Computed values

crystal	space group	case	functional	result
Ti	P63/mmc	free-standing 1.03 nm diameter [2-1-10] nanowire, 14 atoms per repeat	r2SCAN	share of the bulk's bonds lost in the ideal cut (bonds of up to 3.45 Å) 25 %; share of undercoordinated atoms in the ideal cut 71 %
rhenium (Re)	P6₃/mmc, #194	free-standing 0.74 nm diameter [2-1-10] nanowire, periodic cell containing 8 atoms	r2SCAN	share of the bulk's bonds lost in the ideal cut (bonds of up to 3.29 Å) 33 %; share of undercoordinated atoms in the ideal cut 88 %
PtAl2	Fm-3m	free-standing 0.94 nm diameter [100] nanowire, 24 atoms per repeat, as Al16Pt8	r2SCAN	share of the bulk's bonds lost in the ideal cut (bonds of up to 3.07 Å) 27 %; share of undercoordinated atoms in the ideal cut 75 %
purple plague (AuAl₂)	Fm3̄m, #225	free-standing 1.17 nm diameter [100] nanowire, 36 atoms/cell, cell formula Al₂₄Au₁₂	r2SCAN	share of the bulk's bonds lost in the ideal cut (bonds of up to 3.12 Å) 21 %; share of undercoordinated atoms in the ideal cut 64 %